Calculations on the reaction AlH3(N(CH3)3)* → AlH2(N(CH3)3)* + H* on Al/Sc-terminated Al3Sc(111) precovered with 10.3 Sc per nm² (1.16 nm² cell) with r2SCAN+rVV10//rev-vdW-DF2 (remark: the same calculation in rev-vdW-DF2 missed its lab check on clean surfaces' barriers; the saddle has no imaginary mode on a rigid slab; may include the slab's own magnetism) yield an ETS − E(gas-phase reactant) of -2.83 eV.

With DFT (PBEsol), we obtain for the band of the twist of GeH2 bonded to two Si (mixed with the wag of GeH2 bonded to two Si; one mode per cell) at the reacting site before the step H* + H* → H2(g) (with one atom from each of two neighbouring top atoms that aren't dimerised (SiH-H and GeH-H); each site atom also has an outer H) on H-covered Si(001)-2×1 (2.4 nm² cell) (remark: not checked against measurements; rough, from few k-points) an infrared band strength per cell, summed over the two in-plane axes of 230 km/mol.

With optB88-vdW//rev-vdW-DF2, we obtain for RuCl2(CO)2 adsorbate on RuAl(100), Al-terminated (remark: the same calculation in rev-vdW-DF2 missed its lab check) a formation energy referenced to solid Ru and gas-phase CH4, H2O, HCl and H2 of -0.87 eV.

With scalar-relativistic r2SCAN, we obtain for a two-atom system of uncharged O and Hg in free space (lowest electronic state found, spin-unrestricted) a net number of unpaired electrons at 0.2 Å of 0.00, a net number of unpaired electrons at 0.25 Å of 0.00, a net number of unpaired electrons at 0.3 Å of 0.00, a net number of unpaired electrons at 0.35 Å of 0.00, a net number of unpaired electrons at 0.4 Å of 0.00 and a net number of unpaired electrons at 0.45 Å of 0.00.

Calculations on Ti/1T-HfS2 monolayer (single adatom) with transition-state theory on rev-vdW-DF2 with r2SCAN+rVV10's prefactor (remark: the same calculation in r2SCAN+rVV10 missed its lab check on barriers) yield a single-path hopping rate in the most favorable direction at 25 °C of 2.5e-07 s⁻¹, a single-path hopping rate in the most favorable direction at 100 °C of 0.0020 s⁻¹, a single-path hopping rate in the most favorable direction at 250 °C of 56 s⁻¹ and a single-path hopping rate in the most favorable direction at 400 °C of 17000 s⁻¹.

Calculations on the gas-phase dissociative ionization e⁻ + Ru(C4H6)(CO)2 → Ru(CO)2 + 1,3-C4H6⁺ + 2 e⁻ (ligand: butadiene) with B2GP-PLYP-D3(BJ)//ωB97X-D3(BJ) (remark: not checked against measurements) yield a thermodynamic energy threshold E_thr at 0 K of 11.60 eV.

Calculations on wurtzite-structure GaN with 12.5% cation-site occupancy by silicon and 4.17% charge-compensating metal-site vacancies (stress-free, one quasi-random Ga40Si6N48 cell) with r2SCAN+rVV10 (remark: not checked against measurements) yield a κ⊥ (static, perpendicular to c, fixed strain) of 9.54 and a static dielectric constant parallel to c at constant strain, ε∥^S of 10.53.

Calculations on the EI fragmentation of gaseous Al(OAc) to Al⁺ (Al(OAc) + e⁻ → Al⁺ + OAc + 2e⁻) with PBE0-D3(BJ)//ωB97X-D3(BJ) (remark: not checked against measurements) yield a thermodynamic energy threshold E_thr at 0 K of 11.20 eV.

With DFT (PBEsol), we obtain for F at an interstitial site (F_i) in Ta (space group Im-3m, No. 229) (in the lowest form on its migration path) (remark: this method missed its lab check) a relaxation volume ΔV_rel of 10.0 Å³.

With r2SCAN meta-GGA, we obtain for near-interface N vacancy in Si4O5N2/Si(001) (1.0 Å into the amorphous Si4O5N2 from interface 2, at a site bonded to 3 Si) (remark: one site in one model; shallow levels aren't counted; the defect moves or rebonds away from this site) a most stable defect charge state with the Fermi energy at the top of the silicon valence band of 1 e and a q at EF = E_CBM of Si of 0.00 e.

With r2SCAN+rVV10//rev-vdW-DF2, we obtain for Al(CH3CH(CH2)CH3)F* → Al(CH3CH(CH2)CH3)* + F* on the Al/Co-terminated CoAl(110) surface (remark: this method puts whole depositions too far uphill; the slab's lower magnetic state isn't used) a reaction energy with each species adsorbed separately of 0.38 eV.

Calculations on Cu at an interstitial site (Cu_i) in alpha-Ga2O3 (space group R-3c, No. 167) with DD-RSH-CAM + a hydrogenic model with r2SCAN's band mass (remark: a lower state may be missing; less sure for a partly filled d or f shell; the host's gap may be too wide; this method missed its lab check) yield a charge-state transition level (+1/0) referenced to the VBM of 5.89 eV and a charge-state transition level (+1/0) under the CBM of 0.02 eV.